Simulation summary

AM05 gives Cu3Mo (space group Pm-3m, cubic) (fixed MoZn3 cell) a density of states within about 0.2 eV of the Fermi energy of 1.766 states/eV per atom, an average v_F of 1.684 10⁵ m/s, a DOS spin polarization near E_F of -46.16 % and a maximum spin magnetic moment on a single atom of 0.933 μ_B.
PBEsol gives FeGaGe (space group F-43m) a density of states within about 0.2 eV of the Fermi energy of 0.836 states/eV per atom and an average v_F of 4.256 10⁵ m/s.